Calculations on Y3CuSe6 (yttrium copper selenide) [No. 2] (ε_[001] = +1%, uniaxial) with HISS yield an atomic volume of 25.3 Å³/atom.

Calculations on Mo3Se4 (molybdenum selenide) [No. 166] with PBEsol+SOC (remark: not the ground state; doubtful: a missing or small moment may come from starting with too little spin, or none) yield a D(E) averaged from about 0.2 eV below to about 0.2 eV above EF of 1.415 states/eV per atom, a maximum site-projected spin moment of 0.768 μ_B and a magnitude of the largest atomic orbital magnetic moment of 0.058 μ_B.

Calculations on the Mo-Co-Pt compound Mo3Co3Pt2 [No. 25] with PBEsol (remark: without LO-TO splitting) yield a highest Γ-point phonon frequency of 277 1/cm.

Calculations on KVF2Cl2 [No. 123] with MACE-MPA-0 (machine-learned potential) yield an incompressibility of 46 GPa.

Calculations on α-TeO2 [No. 92] (ε_[001] = -2%, uniaxial) with HSE06 yield a lattice constant a of 4.880 Å, a unit-cell edge length c of 7.532 Å, a theoretical density of 5.910 g cm⁻³ and a maximum distance from O to its first-shell neighbors of 2.117 Å. In the lab, unstrained TeO2 (paratellurite, P41212) shows a density of 6 g/cm³ (293 K). In the lab, unstrained TeO2 (paratellurite, tetragonal, P41212) shows a = 4.81, c = 7.613 Å.

Calculations on CO2 [No. 136] (at 0.5 GPa) with LDA yield a theoretical smallest valence-to-conduction band gap at the same k-point of 7.121 eV.

Calculations on FrKAlAgCl6 [No. 216] with WC yield a theoretical smallest valence-to-conduction band gap at the same k-point of 2.170 eV.

With PET-OMAD-S (machine-learned potential), we obtain for the Y-Zn-In compound YZnIn2 [No. 129] a C44 of 17.84 GPa, a Voigt-Reuss-Hill Poisson ratio ν_VRH of 0.303, a longitudinal sound speed in the polycrystalline material of 3.628 km/s, a polycrystalline transverse sound velocity of 1.929 km/s and a θD from the mean sound velocity of 227.7 K.

With LDA+SOC, we obtain for Ge8SiC7 [No. 156] a D(E) averaged from about 0.4 eV below to about 0.4 eV above EF of 0.244 states/eV per atom.

Calculations on the Sn-Pb compound Sn4Pb [No. 164] (constrained to the In4Pb lattice) with MACE-MPA-0 (machine-learned potential) yield a C44 of 4.72 GPa, a Voigt-Reuss-Hill Poisson ratio ν_VRH of 0.430, a longitudinal sound speed in the polycrystalline material of 2.534 km/s, a polycrystalline transverse sound velocity of 0.887 km/s and a θD from the mean sound velocity of 98.32 K.

With PBEsol, we obtain for the Co-Pd-Cu-Zn compound CoPdCu4Zn6 [No. 139] a lowest zone-centre optic mode frequency (negative when imaginary) of 72.92 1/cm.

With vdW-DF2, we obtain for Ni2NbGe2 (nickel niobium germanide) [No. 139] a D(E) averaged from about 0.2 eV below to about 0.2 eV above EF of 0.690 states/eV per atom.

With PBEsol, we obtain for K2TcF6 [P-3m1] (remark: doubtful: the average over energy may be far from the value at the Fermi level itself, and can even change the other way) a D(E) averaged from about 0.2 eV below to about 0.2 eV above EF of 1.725 states/eV per atom.

Calculations on Ca2RuZnO6 [I4/m] with SevenNet-0 (machine-learned potential) yield a lowest zone-centre optic mode frequency (negative when imaginary) of -124.6 1/cm.

With PBEsol, we obtain for the Fe-Ga-Al compound FeGaAl [No. 131] (remark: not the ground state) a polycrystalline transverse sound velocity of 3.456 km/s and a θD from the mean sound velocity of 464.3 K.

With TM, we obtain for the Pt-Ni compound Pt4Ni3 [No. 146] (spins antiparallel between neighbouring (0001) planes) (remark: doubtful: it includes the strain energy of another functional's geometry) an E − E(FM start) of 54.27 meV per Ni atom.

With PBEsol, we obtain for Al4NPAs2 [No. 156] an atomic volume of 18.9 Å³/atom.

Calculations on Sn3Pb3C4Ge2 [Pmm2] (-2% uniaxial strain along [100]) with r2SCAN yield an atomic volume of 21.0 Å³/atom.

With RPA@r2SCAN, we obtain for BrI [Cmcm] (started as Cmc21) (remark: doubtful: it includes the strain energy of another functional's geometry) a ΔEf of -0.18 eV per atom. Measurements on BrI (Cmc21) find a formation enthalpy of -10.5 kJ/mol (298 K).

Calculations on the V-Cr compound V4Cr [No. 166] (ε_[0001] = -2%, uniaxial) with PBEsol yield a D(E) averaged from about 0.2 eV below to about 0.2 eV above EF of 1.445 states/eV per atom, an E(ε) − E(0) of 2.111 meV/atom and a longitudinal stress in uniaxial tension (+) or compression (−) of -2.215 GPa.

With r2SCAN, we obtain for the Nb-Ir compound Nb5Ir7 [No. 25] (at 8 GPa) an atomic volume of 15.2 Å³/atom.

With SevenNet-l3i5+D3(BJ) (machine-learned potential), we obtain for KAlTe2 (potassium aluminum telluride) [No. 71] an atomic volume of 35.9 Å³/atom.

Calculations on Ni5Cu4Sn2Sb (nickel copper tin antimonide) [No. 156] with vdW-DF (remark: doubtful: it includes the strain energy of another functional's geometry) yield a ΔEf of 0.19 eV per atom.

Calculations on Ta2SnS6 (tantalum tin sulfide) [No. 1] (ordered, space group Cm) with rVV10 yield a relative energy E_rel (reference: C2/m ordering) of -2.146 meV/atom.